| Crystal | Space group | System | Method | Remark | Result | expt. |
|---|---|---|---|---|---|---|
| NaSrHgBi intermetallic | #216 | - | HSE06 hybrid DFT | - | computed energy gap 0.6 eV | - |
| Ti2Mo intermetallic | #139 | - | DFT (PBEsol) | - | frequency of the lowest Γ-point optical mode (negative values denote imaginary frequencies) 143.5 1/cm | - |
| cadmium tantalum niobium nitride (Cd4TaNbN6) | #5 | - | r2SCAN meta-GGA | doubtful | static dielectric constant κ 264 | - |
| thallium vanadium fluoride (Tl2VF6) | #225 | +1.6% uniaxial strain along [111] | PBEsol+SOC | - | maximum spin magnetic moment on a single atom 0.962 μ_B; largest orbital moment magnitude on any atom 0.068 μ_B | - |
| titanium niobium oxide (TiNbO4) | #119 | +2% uniaxial strain along [001] | SevenNet-0 (machine-learned potential) | without LO-TO splitting | top zone-centre optical mode 474 1/cm | - |
| RuPtAl2 intermetallic | #123 | - | vdW-DF | - | DOS within ~0.2 eV of EF 0.175 states/eV per atom; average vF 7.406 10⁵ m/s | - |
| magnesium cadmium zinc selenide (Mg2CdZnSe4) | #121 | - | PET-OMAD-S (machine-learned potential) | - | Voigt–Reuss–Hill shear modulus 15.84 GPa; Young's modulus (Voigt–Reuss–Hill average) 43.04 GPa; C11 63.49 GPa; C12 45.01 GPa; C13 44.11 GPa; C33 62.66 GPa | - |
| Be4Te3O | Amm2 | - | TM | - | reflectance at 589 nm 24.64 %; real refractive index (589 nm) 2.955; optical extinction coefficient at a wavelength of 589 nm 0.203; real refractive index (193 nm) 1.977; optical extinction coefficient at a wavelength of 193 nm 2.575 | - |
| silver copper titanium sulfide (Ag2Cu2TiS4) | #121 | - | HISS | - | average volume per atom 20 Å3/atom | - |
| titanium telluride (Ti5Te) | #65 | at 4 GPa | r2SCAN meta-GGA | - | frequency of the lowest Γ-point optical mode (negative values denote imaginary frequencies) 141.7 1/cm | - |
| rhombohedral germanium telluride | - | +1% uniaxial strain along [1-100] | MACE-MPA-0 (machine-learned potential) | - | frequency of the lowest Γ-point optical mode (negative values denote imaginary frequencies) 101.6 1/cm | - |
| Rb2LiAlF6 | Fm-3m | - | r2SCAN meta-GGA | - | average volume per atom 13 Å3/atom | - |
| Nb3CuAg intermetallic | #107 | - | r2SCAN+D3(BJ)-ATM | - | DOS within ~0.4 eV of EF 0.580 states/eV per atom; mixing energy relative to Nb3Cu2 and Nb3Ag2 in the I4/mmm structure 13.24 meV atom⁻¹ | - |
| WSiGe | P3212 | - | LAK | - | computed Eg^dir 0.690 eV | - |
| niobium tungsten titanium carbide (NbWTiC3) | #156 | - | HSE06 hybrid DFT | - | computed energy gap 0.0 eV | - |
| 2H-tungsten diselenide | - | - | DD-RSH-CAM+SOC | - | computed Eg^dir 1.784 eV | smallest direct gap 1.73 eV (2H) |
| Mg2SnGeAs4 | #82 | on the lattice of Cd2SnGeAs4 | HSE06 hybrid DFT | - | computed energy gap 1.3 eV | - |
| TaVCrRu | P4mm | - | HSE06 hybrid DFT | without LO-TO splitting | top zone-centre optical mode 366 1/cm | - |
| Mg3Cd3Se2Te4 | #156 | +1% biaxial strain in the (0001) plane, other dimensions held | GW (G₀W₀@r2SCAN) | - | computed Eg^dir 2.039 eV | - |
| Ti2CuAl3 intermetallic | #166 | +2.25% biaxial strain in the (11-20) plane, other dimensions held | PBEsol+SOC | - | magnetic moment per atom 0.1 μB per atom | - |
| scandium zirconium sulfide (ScZrS) | #129 | - | r2SCAN meta-GGA | doubtful: the cell may not be fully relaxed | lattice constant c 9.230 Å | - |
| RbPbSbCl6 | #149 | at 1.5 GPa | PET-OMat-S (machine-learned potential) | - | average volume per atom 33 Å3/atom | - |
| BaCaGeBi | Pmmm | on the lattice of BaCaSnBi | PET-OMAD-S (machine-learned potential) | without LO-TO splitting | top zone-centre optical mode 139 1/cm | - |
| barium calcium fluoride (BaCaF4) | #63 | - | HSE06 hybrid DFT | - | computed Eg^dir 7.986 eV | - |